Calculated properties

1. orthorhombic CuInSe2 (Amm2): GGA-PBE energy relative to the I-42d order 55.56 meV/atom